First-principles data

* amorphous HfO2 with 6.7 F per nm², F atom (bonded to H, and to Hf of the surface; donating an H bond to F) of intact adsorbed HF, coverage 0.84 per nm²: PBEsol ΔSCF on r2SCAN+rVV10 geometries (remark: its lab check passed, but had no case like this; one small patch, and a learned potential made the glass; the surface is metastable, as it has a lower form; at best metastable, as a reacted form is lower; a bond of the surface opens) F 1s core-level binding energy (CLBE, from the surface's pre-adsorption vacuum level, aligned to one measured peak) 692.78 eV
* α-cristobalite SiO2(101) slab bearing 4.9 single silanols (≡Si-OH) per square nanometer of surface, band of the O-H stretch of weakly hydrogen-bonded OH bonded to Si (the higher in wavenumber of 2 such; one mode per cell) at the reacting site before the step Mg-O-H* + Hf(NMe2)4 → Mg-O-Hf(NMe2)3* + HNMe2 (earlier: MgCp2 binds at O-H and loses Cp as CpH, then H2O replaces the grafted group's Cp with OH, releasing CpH), lateral cell size 1.6 nm²: DFT (PBEsol) (remark: not checked against measurements; other bonds also changed, which the equation doesn't show; rough, from few k-points) IR intensity per cell summed over both in-plane directions 450 km/mol
* extra La atom in ordinary-density amorphous SiO2 built by bond switching, charge: +1, configurational average over supercells: r2SCAN meta-GGA (remark: the glass is a bond-switching model) Bader charge of lanthanum (La) at the beginning of the diffusion hop 2.15 e, initial-state total magnetic moment for migration 0.0 μB, shortest interatomic distance to La in the initial state of migration 2.12 Å, elastic strain energy of the glass network at the start of migration 8.29 eV
* a free-standing (111) film of 6 cation layers cut from monoclinic (P21/c) ZrO2, bare, doped with 1 Al for Zr and 1 interstitial H per 49 Å² cell, dopants in the second cation layer: r2SCAN on r2SCAN+rVV10 geometries (remark: the same calculation in r2SCAN+rVV10 missed its lab check) E(Al in the given layer) − E(Al at the film center) -0.262 eV per Al
* a-HfO2/1L-WSe2 heterostructure, added F atom (bonded to 1 Hf at 1.94 Å; 0.5 Å into the amorphous HfO2 from the interface) at an O vacancy with added F (charge +1; 0.5 Å into the amorphous HfO2 from the interface) in a stack: PBEsol ΔSCF on HSE06+D3(BJ) geometries (remark: atoms' shifts narrowly missed their lab check; one small model of the interface; includes a wider rearrangement of the stack; atoms move off their sites) F 1s BE with respect to the VBM of monolayer WSe2 (calibrated to one measured peak) 683.72 eV
* Cu_Ti in TiSi(210) (Si/Ti-terminated, site depth 5.1 Å), b < c < a setting: r2SCAN+rVV10 on rescaled rev-vdW-DF2 geometries (remark: the same calculation in rev-vdW-DF2 missed its lab check on pure metals) substitutional energy of Cu at the Ti site (μ_Cu and μ_Ti from the pure solids) 3.11 eV
* hexagonal boron nitride, Mg(B)-Mg(B) associate, at the measured lattice, charge 0, atom: N with 1 B at 1.46 Å, 1 N at 1.57 Å and 2 Mg at 2.03 to 2.08 Å, 1.0 Å from the defect: r2SCAN ΔSCF (remark: such values missed their lab check) N 1s core-level shift (CLS) referenced to the ideal bulk crystal 0.00 eV, initial-state contribution to the N 1s core-level shift relative to the perfect crystal 0.53 eV, final-state term of the N 1s CLS (referenced to the defect-free bulk) -0.53 eV
* amorphous indium gallium zinc oxide with an atomic ratio of In:Ga:Zn = 3:2:1, O atom (bonded to 2 In and 1 Ga; 3.56 Å from the defect) at interstitial H (charge -1; as a hydroxyl; nearest metals In at 2.6 Å, In at 2.6 Å, Ga at 2.7 Å, In at 2.7 Å and Ga at 3.0 Å): r2SCAN meta-GGA (remark: such values missed their lab check; a learned potential made the glass; it may ionize in a larger cell; metals trap two of the electrons, and in HSE06 such forms are almost never as stable as charge +1) ¹⁷O C_Q 4.63 MHz, electric field gradient asymmetry parameter 0.79
* MgCp2 adsorbed on bare Al(111), coverage 0.91 per nm², intact: vdW-DF2 (remark: the same calculation in r2SCAN+rVV10 missed its lab check) adsorbate binding energy Eb (more negative = stronger binding) -0.47 eV
* hydroxyl-covered wurtzite-type ZnO(0001) bearing 5.6 bridge-bonded OH groups per square nanometer, surface Zn atom (bonded to 3 O, and to N of the adsorbate; 1.3 Å below the adsorbate-free surface's top heavy atom) beside intact adsorbed HNMe2, adsorbate coverage of 0.92 per nm²: HSE06 ΔSCF on r2SCAN+rVV10 geometries (remark: the slab has an unscreened polarization field; the slab's own field lowers the top's lines by roughly 0.2 eV against the substrate's; its calibration, in a metal, may not carry over; a bond of the surface opens) Zn 2p3/2 core-level binding energy (CLBE, from the surface's pre-adsorption vacuum level, aligned to one measured peak) 1024.33 eV
* N-doped monoclinic Hf0.5Zr0.5O2 (P21/c) with N on 3.12% of anion sites and charge-compensating vacancies on 1.56% of O sites, epitaxially strained to the (001) plane of the polar phase at -2% biaxial strain, in its own lowest-energy orientation, single Hf16Zr16O61N2 SQS: r2SCAN+rVV10 (remark: not checked against measurements) energy difference from the polar Pca2_1 film, E − E_film(Pca2_1) -37.1 meV per formula unit
* InAl3P4 (P-43m), Bi on Al's site, an ordered alloy: DD-RSH-CAM highest stable charge state 2 e, lower limit of the stable charge states 0.00 e
* amorphous indium gallium zinc oxide with an atomic ratio of In:Ga:Zn = 2:1:1, O atom (bonded to 2 In and 2 Zn; 2.92 Å from the defect) at an O vacancy with one H 2.6 Å away (charge -1; as H on metal; the missing O was bonded to 1 In, 1 Ga and 2 Zn; the metals nearest to the vacant site are Ga at 1.6 Å, In at 1.7 Å, Zn at 2.2 Å, Zn at 2.3 Å and Zn at 3.6 Å): r2SCAN meta-GGA (remark: such values missed their lab check; a learned potential made the glass; metals trap two of the electrons, and in HSE06 such forms are almost never as stable as charge +1) ¹⁷O C_Q 2.41 MHz, electric field gradient asymmetry parameter 0.13
* bare Mo(110), band of the in-plane vibration of H bonded to three Mo (the lower in wavenumber of 2 such; one mode per cell) at the reacting site before the step C5H5* + H* → CpH (earlier: CpH dissociates at a bond to H), 1.1 nm² cell: rev-vdW-DF2 (remark: not checked against measurements) IR band intensity per simulation cell (electric field along the surface normal) 0.1 km/mol
* Al/Ru-terminated RuAl(110) with adsorbed Al(C2H5)F: rev-vdW-DF2 q_Bader(ads) 0.63 e, work-function difference between the surface with and without the adsorbate, one adsorbate per 1.01 nm² 0.13 eV, top harmonic vibrational frequency of the adsorbed species 2975 cm⁻¹
* monoclinic (P21/c) HfO2 with Y on 6.25% of the cation sites and compensating vacancies on 1.56% of the O sites, clamped to the polar phase's (111) plane at +2% biaxial strain, in its own lowest orientation, one quasi-random Hf30Y2O63 cell: r2SCAN+rVV10 (remark: not checked against measurements) energy difference from the polar Pca2_1 film, E − E_film(Pca2_1) -7.2 meV per formula unit
* lone Au ad-atom on Fe(100): RPBE adatom–Fe bond length (shortest) at the most stable site 2.69 Å, zad − z_top(clean) at the lowest-energy site 1.87 Å, net Bader charge at the lowest-energy adsorption site -0.59 e, adatom spin moment magnitude (Hirshfeld) at the preferred adsorption site 0.25 μB
* amorphous SiO2 with one OH group to six Si (modelled as Si36O75H6), reaction Si-O + CH3OH → Si-OCH3 + H-O of one molecule with one Si-O bond, at one 1.62 Å bond picked as typical, with the attacked Si bonded to 4 O, and the leaving O to 2 Si at an angle of 128° to the bond: r2SCAN+rVV10 (remark: not checked against measurements; the glass is a bond-switching model) insertion energy of the intact molecule from the gas phase to a site beside the bond in the empty glass -0.18 eV
* bare β-Si3N4(0001), reaction SiH(NMe2)3 → SiH(NMe2)2* + NMe2* (dissociative adsorption), periodic cell with a 1.50 nm² cross section: transition-state theory on r2SCAN+rVV10 (remark: this method missed its lab check on barriers; a higher saddle may lie on the way) lg(k/s⁻¹) for passage over the barrier from the adsorbed state at 100 °C -3.0, lg(k/s⁻¹) for passage over the barrier from the adsorbed state at 200 °C 0.5, lg(k/s⁻¹) for passage over the barrier from the adsorbed state at 300 °C 2.8, lg(k/s⁻¹) for passage over the barrier from the adsorbed state at 400 °C 4.4
* beta-gallium(III) oxide (C2/m), N(O)-H(i) associate, O site with 3 Ga ligands, mean bond length 1.87 Å, net spin moment 1 μB when the charge is +1 and 0 μB when it is 0, metastable geometry at charge +1: DD-r2SCAN (remark: one charge is never the lowest (negative U); such values missed their lab check) vertical transition energy for radiative electron capture, initial charge state +1 2.48 eV
* FeSi-type ruthenium monosilicide (P2_13), K(i) center: r2SCAN meta-GGA (remark: the guest may have taken a host atom's site) K–Ru nearest-neighbour bond length for charge +1 2.42 Å, K–Ru nearest-neighbour bond length for charge 0 2.42 Å
* the gas-phase protolysis MoBr4 + CH3OH → Mo(CH3O)Br3 + HBr: PBE0-D3(BJ)//ωB97X-D3(BJ) (remark: the same calculation in ωB97M-V missed its lab check on transition metals' reaction enthalpies) ΔHr(T = 298 K) 25.3 kJ/mol
* Os (osmium) (P6_3/mmc), unsupported (0001) film with a thickness of 1.08 nm, made, 5 atomic layers thick, top surface covered by an ordered chlorine overlayer at 7.7 atoms nm⁻², T = 300 K, current ∥ [1-100]: PBEsol on rescaled r2SCAN geometries (remark: not checked against measurements; the adsorbed atoms are so close that they probably repel and overlap) ballistic electrical conductance per unit width with a rigid -0.2 eV shift of the Fermi level 15.9 G₀/nm, ballistic electrical conductance per unit width with a rigid -0.1 eV shift of the Fermi level 17.0 G₀/nm, ballistic electrical conductance per unit width with a rigid +0.1 eV shift of the Fermi level 17.5 G₀/nm, ballistic electrical conductance per unit width with a rigid +0.2 eV shift of the Fermi level 18.3 G₀/nm
* erbium-doped ZrO2, monoclinic P21/c polymorph, 6.25% cation-site substitution, 1.56% of O sites vacant as compensation, epitaxially strained to the (111) plane of the polar phase at +2% biaxial strain, in its own lowest-energy orientation, single Zr30Er2O63 SQS: DFT-LDA (remark: not checked against measurements) energy difference from the polar Pca2_1 film, E − E_film(Pca2_1) -2.1 meV per formula unit